Simulation summary

tetragonal MoRh2Zn (space group P4/mmm) was studied in DFT (r2SCAN), where its electronic DOS in a window of about ±0.2 eV centered on the Fermi energy equals 0.580 states/eV per atom and its average electron speed at the Fermi level equals 5.604 10⁵ m/s.
tetragonal AlNb2Zr (space group P4/mmm) was studied in WC, where its electronic DOS in a window of about ±0.2 eV centered on the Fermi energy equals 0.969 states/eV per atom.
tetragonal B2HfRu2 (space group I4/mmm) was studied in DFT-LDA, where its electronic DOS in a window of about ±0.2 eV centered on the Fermi energy equals 0.577 states/eV per atom.
tetragonal Al2InNi3 (space group P4/mmm) was studied in DFT (PBEsol), where its electronic DOS in a window of about ±0.2 eV centered on the Fermi energy equals 0.370 states/eV per atom, its G_VRH equals 69.04 GPa, its modulus of elasticity (Hill average) equals 180.7 GPa, its elastic tensor component C11 equals 212.3 GPa, its elastic tensor component C12 equals 140.5 GPa and its elastic tensor component C13 equals 119.0 GPa.
Within DFT-LDA, tetragonal CdCuOS (space group P4/nmm) is found to have an electronic DOS in a window of about ±0.2 eV centered on the Fermi energy of 0.286 states/eV per atom.
Within r2SCAN+rVV10, orthorhombic Fe5Sn (space group Cmmm) (at the lattice parameters of Fe5Ge) is found to have an electronic DOS in a window of about ±0.2 eV centered on the Fermi energy of 0.535 states/eV per atom, a spin polarization near the Fermi level of -42.05 % and a largest atomic spin magnetic moment of 2.757 Bohr magnetons.
Within DFT (r2SCAN), LaAg3Al2 (space group Cmmm) is found to have an electronic DOS in a window of about ±0.2 eV centered on the Fermi energy of 0.415 states/eV per atom, a polarization-averaged intraband plasma energy of 5.168 eV and a ρ_0λ averaged over transport directions of 13.43 10⁻¹⁶ Ω m².
Within PBEsol+SOC, full-Heusler AlCo2Mn (+2.4% (111) biaxial strain, out-of-plane dimension fixed) is found to have an electronic DOS in a window of about ±0.2 eV centered on the Fermi energy of 0.623 states/eV per atom, a largest atomic spin magnetic moment of 2.723 Bohr magnetons and a maximum magnitude of the site-projected orbital moment of 0.017 Bohr magnetons.
Within DFT (r2SCAN), cubic AlCu4Mg (space group F-43m) is found to have an electronic DOS in a window of about ±0.2 eV centered on the Fermi energy of 0.448 states/eV per atom.
Within hybrid DFT (HSE06), Pd3Sn (space group Pmmn) is found to have an electronic DOS in a window of about ±0.2 eV centered on the Fermi energy of 0.293 states/eV per atom.
orthorhombic MoTa3 (space group Immm) (at p = 8 GPa) was studied in rVV10, where its electronic DOS in a window of about ±0.2 eV centered on the Fermi energy equals 0.946 states/eV per atom and its average electron speed at the Fermi level equals 4.720 10⁵ m/s.
Within DFT (r2SCAN), chalcopyrite CuTe2Tl (under biaxial strain of -1.5% in the (001) plane) is found to have an electronic DOS in a window of about ±0.2 eV centered on the Fermi energy of 0.071 states/eV per atom, an energy difference ΔE with respect to the unstrained lattice of 2.363 meV atom⁻¹ and a direction-averaged in-plane stress σ_ip (positive for tension) of -0.821 GPa.